First-principles data

formula  symmetry  theory  result
monoclinic Ta3NbO10  Pm, No. 6  PBE  avg. distance from Ta to its 5 NNs 1.939 angstrom; avg. distance from Nb to its 5 NNs 1.937 angstrom
triclinic Ta2NbW3C5  P1, No. 1  PBEsol  avg. distance from Ta to its 5 NNs 2.180 angstrom